Simulation summary

| Crystal | System | Theory | Remark | Electron barrier change ΔΦ_n upon polarization switching (away from the electrode minus toward it) [eV] |
|---|---|---|---|---|
| short-circuited Zr(0001)/Pca2_1-ZrO₂(001)/Zr(0001) heterostructure | abrupt-interface single-domain slab with 8 cation planes, film lattice imposed in plane on hcp Zr, zero of polarization at cubic fluorite | RPBE on r2SCAN+rVV10 geometries | the same calculation in r2SCAN+rVV10 missed its lab check; the electrode is strained by up to 6.2%; an electrode reconstructed; includes any change in the interface's bonding | 0.15 |
| a shorted capacitor of tetragonal (P4mm) PbZr0.5Ti0.5O3 (001) between Ag(001) electrodes | 16 cation planes thick, ending in (Zr,Ti)O2 below and PbO above, ordered alloy, fcc Ag strained to fit the film, single domain, at the bottom electrode | LDA on r2SCAN+rVV10 geometries | the same calculation in r2SCAN+rVV10 missed its lab check; sensitive to the k-mesh; an interface reacted; a band edge may be pinned at the Fermi level; includes any change in the interface's bonding | 1.57 |
| a shorted capacitor of polar (Pca21) Hf0.5Zr0.5O2 (001) between N-ended TiN(111) electrodes | 8 cation planes thick, ordered alloy, rock-salt TiN strained to fit the film, abrupt single-domain model, polarization counted from cubic fluorite, with 1 O removed for each outermost cation at its top interface, at the bottom electrode | PBEsol on r2SCAN+rVV10 geometries | the same calculation in r2SCAN+rVV10 missed its lab check; an electrode reconstructed; includes any change in the interface's bonding | -2.70 |
| ferroelectric Pca2_1 HfO₂(001) film sandwiched between Ti-terminated TiN(111) electrodes under short-circuit conditions | 8 cation planes thick, rock-salt TiN strained to fit the film, abrupt single-domain model, polarization counted from cubic fluorite, with 1/2 O removed and 1/2 F added for each outermost cation at its top interface, at the top electrode | RPBE on r2SCAN+rVV10 geometries | the same calculation in r2SCAN+rVV10 missed its lab check; includes any change in the interface's bonding | 0.31 |
| short-circuited Mo(110)/Pca2_1-Hf₀.₅Zr₀.₅O₂(001)/Mo(110) heterostructure | 8 cation planes thick, ordered alloy, bcc Mo strained to fit the film, abrupt single-domain model, polarization counted from cubic fluorite, with 1/2 O added for each outermost cation at its top interface, at the bottom electrode | RPBE on r2SCAN+rVV10 geometries | the same calculation in r2SCAN+rVV10 missed its lab check; includes any change in the interface's bonding | 0.06 |
| Pt(111)/wz-Al₀.₆₇Sc₀.₃₃N(0001)/Pt(111) heterostructure under short-circuit conditions | 8 cation planes thick, ordered alloy with zigzag chains of the rarer cation, fcc Pt strained to fit the film, single domain, with 1/3 F added for each outermost cation at its top interface, at the top electrode | spin-polarized r2SCAN+rVV10 on geometries relaxed without spin | the same calculation in r2SCAN+rVV10 missed its lab check; an interface reacted; includes any change in the interface's bonding | 1.13 |
| shorted capacitor of wurtzite Al0.67Sc0.33N (0001) on Pt(111) and under Hf-ended HfN(111) | 8 cation planes thick, ordered alloy with zigzag chains of the rarer cation, fcc Pt and rock-salt HfN strained to fit the film, abrupt single-domain model, at the bottom electrode | PBEsol on r2SCAN+rVV10 geometries | the same calculation in r2SCAN+rVV10 missed its lab check; a band edge may be pinned at the Fermi level; includes any change in the interface's bonding | -0.57 |
| short-circuited W(110)/Pca2_1-Hf₀.₅Zr₀.₅O₂(001)/W(110) heterostructure | 8 cation planes thick, ordered alloy, bcc W strained to fit the film, single domain, polarization counted from cubic fluorite, with Si in place of all the outermost cations at its top interface, at the bottom electrode | PBEsol on r2SCAN+rVV10 geometries | the same calculation in r2SCAN+rVV10 missed its lab check; an interface reacted; includes any change in the interface's bonding | -0.52 |